Simulation summary

Zn5InTe6 in R3m was studied in DFT (r2SCAN), where its E_f equals -0.50 eV per atom.
Interstitial He in Na3CrO4 in P-42m was studied in DFT (r2SCAN), where its total magnetic moment of the cell with one extra He atom relative to the pristine cell equals 0.00 μ_B.
Within r2SCAN+rVV10, cubic AsCoTe in #198 is found to have a shear modulus of 96 GPa and a Young's modulus E of 227 GPa.
SrSnF6 in R-3 was studied in rev-vdW-DF2, where its ρ equals 4.96 g/cm^3 and its energy above the convex hull of competing phases equals 15 meV/atom.
orthorhombic BCo2Mn in #62 was studied in DFT (r2SCAN), where its highest magnetic moment on any atom equals 3.04 μ_B, its magnetisation μ0M equals 1.76 T, its magnitude of the spin polarisation of the Fermi-level density of states equals 42 % and its lowest energy among non-FM spin configurations, referenced to FM equals 130.1 meV per magnetic atom.
Within r2SCAN+rVV10, rhombohedral HfKN5Sc2Ta in #160 is found to have a net magnetic moment μ of 0.00 μB per atom.
Within DFT (r2SCAN), a H interstitial defect in orthorhombic N5Ti4V in #71 is found to have an Eb of one added H atom of -2.17 eV, an effective volume of one added hydrogen atom of 4.0 Å3 and a total magnetic moment of the cell with one extra H atom relative to the pristine cell of 0.01 μ_B.
Within DFT (r2SCAN), ScTaRu2 in Fm-3m is found to have a net magnetic moment μ of 0.00 μB per atom.